We ran r2SCAN+rVV10 on the Ti2AlN (0001)/ZnSnO3 (11-20) interface and found that its shortest interatomic distance across the interface is 1.96 Å and its interfacial dipole energy is -0.290 eV.

When orthorhombic intermetallic Co3Ni (Pmma) is calculated with r²SCAN, the ρ is 9.22 g/cm^3, the decomposition energy ΔEd (compound minus competing phases) is 18 meV per atom, the cohesion energy is 4.71 eV/atom and the N(EF) is 0.61 per eV per atom.

When tetragonal ordered Hg0.5Cd0.5S (I-42d) is calculated with r2SCAN+rVV10, the modulus of rigidity is 15 GPa and the Young's modulus E is 41 GPa.

We ran HSE06 with r2SCAN's spin-orbit shift on HfS2 on MoSe2 and found that its calculated band gap of MoSe2 is 1.79 eV and its calculated band gap of HfS2 is 2.01 eV.

We ran r2SCAN+rVV10 on P63/mmc Ta2GaC(0001) on R-3c GaF3(01-12) and found that its shortest interatomic distance across the interface is 2.03 Å and its interfacial dipole energy is -1.78 eV.

When MgHf3N (Pm-3m) is calculated with r²SCAN, the ρ is 10.79 g/cm^3, the decomposition energy ΔEd (compound minus competing phases) is 140 meV per atom, the cohesion energy is 5.82 eV/atom and the N(EF) is 0.55 per eV per atom.

When the Sc (0001)/GaSe monolayer contact is calculated with r2SCAN+rVV10 with HSE06 band edges (remark: the sheet didn't stay whole; this method failed a lab check: a barrier's change between two contacts, against spectra), the barrier height ΦBn is 1.55 eV and the barrier height ΦBp is 1.44 eV.

We ran a dielectric-dependent hybrid with spin–orbit coupling on the LaAlO3–AgTaO3 heterointerface, pseudomorphic on LSAT(001) (remark: this method failed a lab check: barrier for electrons) and found that its conduction-band edge of AgTaO3 above that of LaAlO3 is -1.63 eV.